Computed values

Q: What does Boltzmann transport with scattering in proportion to the density of states (r2SCAN's bands fitted to HSE06's, with spin-orbit coupling) give for hexagonal MoSe<sub>2</sub> (molybdenum diselenide) in P-6m2, no. 187 (temperature: 300, bands: hse06, doping: 19)?
A: The Seebeck coefficient at 300 K and an electron concentration of 10¹⁹ cm⁻³ (scattering rate proportional to the DOS) is -269 uV/K and the Seebeck coefficient at 300 K and a hole concentration of 10¹⁹ cm⁻³ (scattering rate proportional to the DOS) is 231 uV/K.